Computed values

Ag4Al (Immm) | GGA-PBEsol | θ_D from elastic constants 247.7 K
MgBeSi₂As₄ (I4̄) | GGA-PBEsol | θ_D from elastic constants 379.5 K
ordered GaP₀.₂₅As₀.₇₅ (Pm) | PET-OMAD-S (machine-learned potential) | θ_D from elastic constants 325.9 K
NaGe₂H₃O₅ (P1) | HSE | θ_D from elastic constants 307.3 K
Ga5P3Sb2 (I-4m2) | GGA-PBEsol | θ_D from elastic constants 335.9 K
sodium digermanate (C2/m) | GGA-PBEsol | θ_D from elastic constants 366.1 K
Ti₂TaAl₅ (Pmmm) | r²SCAN | θ_D from elastic constants 538.6 K
Sr₂InTaO₆ (C2/m) | GGA-PBEsol | θ_D from elastic constants 437.2 K